According to HISS, potassium on the gallium site in monoclinic gallium oxide (Ga site in a shell of 6 O, mean radius 2.00 Å, charge states 0 and -1 with net moments of 0 μB and 1 μB respectively) (remark: a lower electronic state was found; one charge is never the lowest (negative U); such values missed their lab check) has a relaxation energy (charge 0, from the geometry of charge -1) of 3.56 eV.
According to r2SCAN ΔSCF on r2SCAN+rVV10 geometries, an F atom (in F5W; bonded to W, and to Hf of the surface) of reacted WF6 (split into F5H2NW (with NH2 from the slab, on Hf and O) and F (on Hf)) on aminated monoclinic HfO2(001) with 3.8 × 10¹⁴ cm⁻² bridging NH2 and 3.8 × 10¹⁴ cm⁻² bridging OH (adsorption density 0.95 nm⁻²) (remark: its lab check passed, but had no case like this; the surface is metastable, as it has a lower form; other products may be lower) has a core-level F 1s binding energy (from the vacuum level of the adsorbate-free surface, calibrated to one measured line) of 689.30 eV.
According to harmonic transition-state theory on r2SCAN+rVV10//rev-vdW-DF2, the surface reaction AlH(CH3)2I* + Cu* → AlH(CH3)I* + Cu(CH3)* on η2-CuAl(001) (setting b < c < a) with a mixed Al/Cu surface termination (remark: the same calculation in rev-vdW-DF2 missed its lab check on barriers) has a log10 of the forward rate constant in s⁻¹ (200 °C, per site at unit coverages) of 8.4, a log10 of the forward rate constant in s⁻¹ (300 °C, per site at unit coverages) of 9.0, a log10 of the forward rate constant in s⁻¹ (400 °C, per site at unit coverages) of 9.5 and a log10 of the backward rate constant in s⁻¹ (300 °C, per site at unit coverages) of 3.0.
According to HSE06 on r2SCAN geometries, an O atom (bonded to 1 In and 2 Ga at 1.86 to 2.16 Å) in amorphous In-Ga-Zn-O (In:Ga:Zn = 2:3:1) (non-defective cell, melt-quench realization 7) (remark: such values missed their lab check; a learned potential made the glass) has a quadrupole coupling C_Q of ¹⁷O of 5.63 MHz.
According to PBEsol on rescaled r2SCAN geometries, a free-standing 1.09 nm thick (112) film of NbP [I41md] (10 atomic layers, unlike faces with the top one Nb-terminated, with 3.4 F atoms/nm² adsorbed in an ordered layer on the top face, 300 K, current along [1-10]) (remark: not checked against measurements; functionals differ widely on its moments) has a ballistic conductance per width of 3.24 G₀/nm, a ballistic conductance per cross-sectional area of 0.231 ×10¹⁵ S/m², a ratio to the bulk's ballistic conductance per area of 3.21, a ratio to the bulk's conductivity (at the same constant relaxation time) of 1.42 and a ratio to the clean film's ballistic conductance (along the same crystal direction) of 0.878.
At the r2SCAN molecular dynamics level, one impact of a neutral 25 eV H atom on clean Mo(110) surface (normal incidence, impact parameters 0.87 Å to top-layer Mo and 0.84 Å to Mo at depth 2.1 Å, slab at 0 K, depth measured from the topmost host atom, positive inward) (remark: one trajectory, not a mean; leaves out the loss to the electrons, which may be larger) shows a kinetic energy of the slab (at 5.6 fs) of 0.15 eV, a kinetic energy of the slab (at 6.5 fs) of 0.16 eV, a kinetic energy of the slab (at 17.6 fs) of 0.70 eV, a kinetic energy of the slab (at 30.5 fs) of 1.64 eV, a kinetic energy of the slab (at 43.9 fs) of 1.71 eV and a kinetic energy of the slab (at 56 fs) of 1.22 eV.
At the ωB97M-V//r2SCAN+rVV10 level, the reaction Ni* + 2 Cl* + 2 Hacnac(g) → Ni vacancy + Ni(acnac)2(g) + 2 HCl(g) (acnac = 4-iminopent-2-en-2-olate) at a top Ni atom (originally bonded to 5 Cl) on NiCl2(10-14) (1.44 nm² cell) (remark: r2SCAN+rVV10 missed its lab check on which materials etch) shows an overall reaction energy per atom removed of 2.71 eV.
According to r2SCAN, an O atom (bonded to 1 Ga and 2 Zn; to 1 Ga and 3 Zn without the defect; 2.78 Å from the defect) at interstitial H (charge -1; as a hydroxyl; nearest metals Zn at 2.3 Å, Zn at 2.3 Å, Zn at 2.6 Å, Zn at 2.7 Å and In at 2.8 Å) in amorphous In-Ga-Zn-O (In:Ga:Zn = 1:3:6) (remark: such values missed their lab check; a learned potential made the glass; metals trap two of the electrons, and in HSE06 such forms are almost never as stable as charge +1) has a quadrupole coupling C_Q of ¹⁷O of 4.37 MHz and a field-gradient asymmetry η of 0.26.
According to TASK, a near-interfacial V_O defect (neighbor substitution: 2 Hf → 2 La) in the all-amorphous HfO2/SiO2 heterostructure (2.7 Å into the a-HfO2 from interface 1) (remark: one site in one model; the glass itself may hold the carrier; includes a wider rearrangement of the stack; involves a charge at which the stack's own anions bond to each other; the same calculation in HSE06 missed its lab check) has a transition level above valence band of amorphous HfO2 (+2/0) of 0.49 eV.
According to HSE06 on r2SCAN geometries, a Zn atom (neighbours O at 1.84, 1.87 and 1.93 Å; nearest metal Zn at 3.01 Å; 2.29 Å from the defect) at an O vacancy (charge +2; the missing O was bonded to 4 Zn; nearest metals Zn at 2.0 Å, Zn at 2.1 Å, Zn at 2.1 Å, Zn at 2.3 Å and Ga at 3.3 Å) in amorphous In-Ga-Zn-O (In:Ga:Zn = 5:1:6) (remark: such values missed their lab check; a learned potential made the glass) has a quadrupole coupling C_Q of ⁶⁷Zn of 55.2 MHz and a field-gradient asymmetry η of 0.61.
According to HSE06, rhodium on the aluminum site in ordered In0.75Al0.25As [P-43m] (alloy with an ordered atomic arrangement) has an emission width at 300 K (electron capture at charge +1) of 0.21 eV.
According to r2SCAN+rVV10, Nd-doped orthorhombic Pbcn HfO2 with 6.25% of cation sites doped and charge-compensating O vacancies on 1.56% of O sites (coherent with the (111) plane of the polar phase at +2% biaxial strain, in its own most stable orientation, one SQS supercell (Hf30Nd2O63)) has a volume per cation site of 36.09 Å³ and a mean in-plane stress (positive if tensile) of 3.4 GPa.
At the LAK on r2SCAN geometries level, an O atom (bonded to 3 Ga; 3.87 Å from the defect) at interstitial H (charge -1; as a hydroxyl; nearest metals Ga at 2.3 Å, Ga at 2.7 Å, Ga at 2.7 Å, Ga at 2.7 Å and In at 2.8 Å) in amorphous oxide of In and Ga in the atomic ratio 1:5 (remark: such values missed their lab check; a learned potential made the glass; metals trap two of the electrons, and in HSE06 such forms are almost never as stable as charge +1; includes a lasting rearrangement of the glass; the sign means little, as η is near 1) shows a quadrupole coupling C_Q of ¹⁷O of -3.51 MHz.
At the r2SCAN-D4//ωB97X-D3(BJ) level, neutral loss of PH3 on electron ionization of gaseous Cr(CO)4(PH3) (products: Cr(CO)4⁺ + PH3 + 2 e⁻) (remark: not checked against measurements; a ground state's spin is unsure) shows a thermochemical threshold energy at 0 K of 9.14 eV.
At the r2SCAN+rVV10 level, N2H4 adsorbed on bare bixbyite In2O3(111) (coverage 0.56 per nm², intact) shows a shortest bond from adsorbate N to surface In of 2.44 Å, a largest change in N-N bond length on adsorption of 0.009 Å and a largest change in N-H bond length on adsorption of 0.008 Å.
According to PBEsol, Mn on the Ni sublattice at the Σ3 (111)[1-10] symmetric tilt GB of CaF2-type NiSi2 (area per solute atom of 0.88 nm²) (remark: not checked against measurements) has a segregation energy from a substitutional site in bulk NiSi2 (negative if bound) (most stable site) of 1.77 eV.
At the LDA level, perovskite CaTiO3 with 2 interstitial H and 1 Ca vacancy in 8 formula units (lowest arrangement found, stress-free, space group P1, pseudocubic axes a ≤ b ≤ c) (remark: not checked against measurements; the perovskite cell's tilts and polarity may come from its cation order) shows a mean bond angle at the anions that join octahedra of 151.6 degrees and a largest deviation of a cell angle from 90° of 1.0 degrees.
According to r2SCAN+rVV10, a short-circuited Mo(110)/wurtzite Al0.67Sc0.33N(0001)/Mo(110) capacitor (8 cation planes thick, ordered alloy with zigzag chains of the rarer cation, bcc Mo strained to fit the film, abrupt single-domain model, with Pt in place of the metal of the electrode's first plane at its top interface) (remark: not checked against measurements; an electrode reconstructed) has a difference between the polarities in the two interfaces' mean electron barrier (polarized up minus down) of -0.29 eV, an energy difference between the polarities (polarized up minus down) of -1.47 J/m² and a voltage on the top electrode that makes both polarities equally stable (to first order) of 0.69 V.
At the r2SCAN+rVV10 on rev-vdW-DF2 geometries level, an ordered monolayer of the amine C10H6F17N (R-NH2 → RNH2*, R = 1H,1H,2H,2H-perfluorodecyl) on bare tetragonal SrTiO3(001), SrO-ended (1.65 × 10¹⁴ molecules/cm², 1 per cell) (remark: this kind of calculation missed its lab check; such changes were mostly too negative) shows a change in work function on coating (the step in the vacuum level, with no band bending) of 0.15 eV.
According to rev-vdW-DF2, the reaction SiHCl3* → SiHCl2* + Cl* on Si-terminated PtSi(011) (axes b < a < c) precovered with 6.3 Cl per nm² (in-plane cell area 1.58 nm²) (remark: the barrier may be too high, as the path starts above the reactants' lowest state; the surface itself rearranges) has a Si-Cl distance in the transition state (breaking bond) of 2.31 Å, a magnitude of the transition state's imaginary frequency (rigid slab) of 78 cm-1, a net Bader charge on the adsorbate in the transition state of -0.14 e and a zero-point correction to the forward barrier of -0.03 eV.
At the r2SCAN level, an H atom (neighbours Zn at 1.68 Å (which has 3 O), Zn at 1.90 Å (3 O), Zn at 2.09 Å (4 O); nearest O at 2.65 and 2.95 Å) at an O vacancy holding one H (charge +1; as H on metal; the missing O was bonded to 1 Ga and 3 Zn; nearest metals Zn at 1.7 Å, Zn at 2.1 Å, Zn at 2.2 Å, Ga at 3.0 Å and Zn at 3.4 Å) in amorphous oxide of Ga and Zn in the atomic ratio 1:5 (remark: such values missed their lab check, which had only other elements; a learned potential made the glass) shows a quadrupole coupling C_Q of ²H of 0.053 MHz and a field-gradient asymmetry η of 0.29.
At the HSE06 on r2SCAN geometries level, InAlP2 in space group P-4m2 doped to 6.8×10²⁰ cm⁻³ with C on the P sublattice (3.12% of sites) (long-range-ordered alloy, regularly spaced neutral dopants, constrained to the pristine r2SCAN cell, no SO coupling) (remark: this method missed its lab check) shows a calculated change in the band gap on doping (between the host-like band edges) of -0.040 eV.
According to r2SCAN, the recoil ejection of ZrF from the surface of (-111) facet of monoclinic ZrO2, bare before replacement of O by 2 F at 6.8 nm⁻² (Zr at z_top − 2.95 Å (z_top = highest atom), ZrF kicked as one unit along the outward normal with its shared ligands, bonded to the surface via 4 Zr-O, 3 Zr-F and 1 F-Zr, A = 1.33 nm², T = 0 K) has a mean length of its Zr-O bonds to the surface (before the kick) of 2.13 Å, a mean length of its Zr-F bonds to the surface (before the kick) of 2.35 Å, a length of its F-Zr bond to the surface (before the kick) of 2.22 Å, a Zr-F bond length within the group (before the kick) of 2.02 Å, a total Bader charge of the group (before the kick) of 1.99 e and a Bader charge of the kicked Zr (before the kick) of 2.72 e.
According to r2SCAN molecular dynamics, the recoil ejection of CuH from the surface of H/Cu(111) at a coverage of 1.5 atoms/nm² (whole CuH group kicked away from the surface along its normal, ligands shared with neighbours included, 9 Cu-Cu and 2 H-Cu surface bonds, Cu 0.96 Å below the topmost atom, 0.66 nm² slab cell at 0 K, single trajectory, 4.856 eV recoil) has a gain in potential energy (at 145.28 fs) of 4.23 eV and a gain in potential energy (at 192.39 fs) of 4.35 eV.